With r2SCAN + Landauer transport, we obtain for the Si-terminated fluorite NiSi2(111) / about 10 Å of melt-quenched TiN / Si-terminated fluorite NiSi2(111) junction (the lowest in energy of 3 small samples, listed from the bottom up, close-packed rows parallel, the two leads twinned) (remark: this method missed its lab check on sharp joins of pure metals; a learned potential made the glass) a RA of 9.07 fΩ m², a mean electron reflectance of 83.7 % and an areal Landauer conductance of 0.09231 ×10¹⁵ S/m².
With HSE06 ΔSCF on r2SCAN geometries, we obtain for a nearest-neighbor Si_N–O_N pair in beta-trisilicon tetranitride (charge 0, on the N site with 3 Si at 1.73 to 1.74 Å, atom: O with 3 Si at 1.70 to 1.92 Å, part of the defect) (remark: such values missed their lab check) an O 1s XPS chemical shift vs. O on the N site (q = +1) of -1.08 eV.
Calculations on an O atom (bonded to 1 In and 2 Ga; 2.55 Å from the defect) at an O vacancy holding one H (charge -1; as H on metal; the missing O was bonded to 2 Ga and 1 Zn; nearest metals Ga at 1.4 Å, Ga at 1.4 Å, Zn at 1.9 Å, Ga at 3.8 Å and In at 3.8 Å) in reduced-density amorphous InGaZnO4 (ρ = 5.24 g cm⁻³) with r2SCAN (remark: not checked against measurements; a learned potential made the glass; metals trap two of the electrons, and in HSE06 such forms are almost never as stable as charge +1; without the cell's charged background, about 0.2 eV higher per unit of positive charge; with the core hole its sign may differ) yield an O 1s XPS binding energy shift (initial-state approximation) referenced to the mean of all O sites in the defect-free film of 0.02 eV and an initial-state ΔBE(O 1s) vs. the same atom without the defect of -0.15 eV.
Calculations on the recoil ejection of SiCl from the surface of Si(111), with one H on each top Si atom, then modified (H replaced by Cl: 0.9 per nm²) (kick along the outward normal to the group SiCl as a whole, which has 3 Si-Si bonds to the surface and whose Si lies 2.09 Å below the highest atom, 1.15 nm² cell at 0 K, one trajectory after a recoil of 9.622 eV) with r2SCAN molecular dynamics yield a force pulling the SiCl fragment back toward the surface at 9.68 fs of 3.42 eV/Å, a force pulling the SiCl fragment back toward the surface at 20.16 fs of 4.84 eV/Å, a force pulling the SiCl fragment back toward the surface at 33.89 fs of 3.87 eV/Å, a force pulling the SiCl fragment back toward the surface at 49.26 fs of 2.25 eV/Å, a force pulling the SiCl fragment back toward the surface at 69.06 fs of 1.96 eV/Å and a force pulling the SiCl fragment back toward the surface at 93.26 fs of 0.92 eV/Å.
Calculations on an In atom (bonded to 4 O and 1 H; to 5 O without the defect; 2.05 Å from the defect) at an O vacancy holding one H (charge +1; as H on metal; the missing O was bonded to 3 In; nearest metals In at 2.1 Å, In at 2.2 Å, In at 2.6 Å, Zn at 3.3 Å and Zn at 3.5 Å) in amorphous oxide with a metal composition of In:Ga:Zn = 3:1:2 with r2SCAN (remark: not checked against measurements; a learned potential made the glass; without the cell's charged background, about 0.2 eV higher per unit of positive charge; with the core hole its sign may differ) yield an In 1s XPS binding energy shift (initial-state approximation) referenced to the mean of all In sites in the defect-free film of 0.35 eV and an initial-state ΔBE(In 1s) vs. the same atom without the defect of 0.20 eV.
With RPBE//r2SCAN+rVV10, we obtain for initially bare Pt(111), after adsorbing 30.0 O per nm² (0.80 nm² cell) (remark: a rebuilt layer, which a real surface needn't reach; r2SCAN+rVV10 missed its lab check on level shifts; r2SCAN+rVV10's magnetism here may be an artefact) a work function of 5.53 eV and a change in work function from the unmodified surface of 0.03 eV.
Calculations on the tetragonal polymorph of Hf0.5Zr0.5O2 (P42/nmc) with 12.5% of its cation sites taken by In and 12.5% by Ta (fully relaxed, single Hf12Zr12In4Ta4O64 SQS) with r2SCAN+rVV10 (remark: the tetragonal cell is distorted, and is tetragonal only on average) yield a mean Born dynamical charge of In of 3.62 e, a mean Born dynamical charge of Hf of 5.31 e, a mean Born dynamical charge of Zr of 5.37 e, a mean Born dynamical charge of Ta of 6.16 e and a mean Born dynamical charge of O of -2.61 e.
With RPBE ΔSCF on r2SCAN+rVV10 geometries, we obtain for a C atom (in C2H5Zn; bonded to 2 H, C and Zn) of reacted ZnEt2 (split into C2H5Zn (on Co and Si) and C2H5 (on Si)) on bare CoSi2(111), ending in a Si-Co-Si trilayer (coverage 0.91 per nm²) (remark: not checked against measurements; other products may be lower) a core-level C 1s binding-energy shift (relative to C bonded to 2 H, C and Zn in gaseous ZnEt2, after adding the adsorbate-free surface's work function) of -1.70 eV.